Simulation summary

compound & space group & system & theory & result \\
\hline
Sn2Ge2SeTe3 & Cm & +4.5% shear strain between [010] and [001] & GLLB-SC & calculated band gap 0.54 eV \\
α-As2Te3 & C2/m & -2.4% biaxial strain in the (100) plane & HSE06+D3 & distance from tellurium to the furthest atom in its first coordination sphere 3.236 Å; εzz (z normal to the (100) plane) 1.705 % \\